We ran transition-state theory on ωB97M-V//r2SCAN+rVV10 on diethylzinc adsorbed on a full inhibitor layer of butanethiol (bound by BuSH + OH* → C4H9S* + H2O; 3.3 per nm²) on amorphous HfO₂ with 6.7×10¹⁴ OH/cm² (1.19 nm² slab cell, gas phase at 10 Pa) (remark: not checked against measurements; one patch of a glass that a learned potential made; with estimated vibrations) and found that its log10(equilibrium coverage) of the molecularly adsorbed species at 250 °C, as a fraction of sites and with reactions neglected is -6.6.